crystal, system, theory, remark, "log₁₀ of the uptake selectivity ratio, oxidized W over SiO2, at 150 °C", "log₁₀ of the uptake selectivity ratio, oxidized W over SiO2, at 250 °C", "log₁₀ of the uptake selectivity ratio, oxidized W over SiO2, at 350 °C"
"a-WO3 (4.1 OH/nm², model of W native oxide) vs. a-SiO2 (4.1 OH/nm²)", "initial uptake of (cyclopentadienyl)tris(dimethylamido)hafnium with no inhibitor, precursor at 10 Pa", transition-state theory on rev-vdW-DF2//r2SCAN+rVV10 (no better than guessing on published processes), "this method missed its lab check on sticking probabilities; first steps on ideal surfaces, not a film's selectivity; one patch of a glass that a learned potential made; the slab has a lower form; this approach missed its lab check on selectivity; uptake on oxidised W may be too high", 0.0, 0.0, 0.0